First-principles data

We ran HSE06 + spin-orbit coupling on electron carriers in Ta₂SrO₆ (P-31m) and found that its highest power factor over relaxation time (300 K) is 13 ×10¹⁰ W/(m K² s), its highest power factor over relaxation time (600 K) is 23 ×10¹⁰ W/(m K² s) and its highest power factor over relaxation time (900 K) is 25 ×10¹⁰ W/(m K² s). When RuBa₂O₅ (I4mm) is calculated with r²SCAN, the volume is 17 Å³/atom. When VNb₄O₁₂ (P1) is calculated with r²SCAN+U and HSE06, the electronic permittivity is 4.96, the ionic permittivity is 32.2, the refractive index is 2.23, the birefringence is 0.075, the reflectance below the gap is 0.145 and the electronic polarisability is 29.2 Å³ per formula unit. We ran r²SCAN+U on MnMg₂F₆ (P-31m) and found that its nearest neighbours (Mg–F) is 1.98 Å and its nearest neighbours (Mn–F) is 2.15 Å. When the Ni 2p core level of NiBaGe (Pnma) (reference: NiAl, in space group 221) is calculated with r²SCAN, the binding energy from the Fermi level is 852.31 eV, the binding energy shift is -0.49 eV, the initial state part of the shift is -0.34 eV and the screening part of the shift is -0.15 eV. We ran HSE06 + spin-orbit coupling on electron carriers in pyrochlore Sc₂Ge₂O₇ and found that its Seebeck coefficient at 600 K (doping 1e+18 per cm³) is -789 μV/K, its Seebeck coefficient at 600 K (doping 1e+19 per cm³) is -591 μV/K, its Seebeck coefficient at 600 K (doping 1e+20 per cm³) is -393 μV/K and its Seebeck coefficient at 600 K (doping 1e+21 per cm³) is -199 μV/K. We ran r²SCAN on ordered inverse spinel Ga₂MgO₄ (P4₁22) (remark: signs depend on the cell's orientation) and found that its Pockels coefficient (r41) is 0.02 pm/V. We ran r²SCAN on Al₁₄Mg₃O₂₄ (Cm) and found that its rms displacement at 298 K (Mg, a) is 0.066 Å, its rms displacement at 298 K (Mg, b) is 0.063 Å, its rms displacement at 298 K (Mg, c) is 0.065 Å, its rms displacement at 298 K (Al, a) is 0.059 Å, its rms displacement at 298 K (Al, b) is 0.056 Å and its rms displacement at 298 K (Al, c) is 0.059 Å. We ran r²SCAN on paramelaconite (Cu₄O₃) (600 K) and found that its median free path (heat carriers) is 19 nm, its median speed (heat carriers) is 2.1 km/s and its median lifetime (heat carriers) is 8.2 ps. We ran HSE06 + spin-orbit coupling on p-type transport in MgCa₃O₄ (Cmmm) and found that its Seebeck coefficient at 300 K (doping 1e+18 per cm³) is 626 μV/K, its Seebeck coefficient at 300 K (doping 1e+19 per cm³) is 430 μV/K, its Seebeck coefficient at 300 K (doping 1e+20 per cm³) is 244 μV/K and its Seebeck coefficient at 300 K (doping 1e+21 per cm³) is 100 μV/K. We ran r²SCAN+rVV10 on Ga₂Mn₂S₅ (P-3m1) and found that its mean on site force constant (Mn) is 77 N/m, its mean on site force constant (Ga) is 179 N/m and its mean on site force constant (S) is 132 N/m. When P2Te2O9 (Cc) (at 300 K) is calculated with r²SCAN, the lattice thermal conductivity (a) is 3.2 W/(m K), the lattice thermal conductivity (b) is 2.1 W/(m K) and the lattice thermal conductivity (c) is 2.3 W/(m K).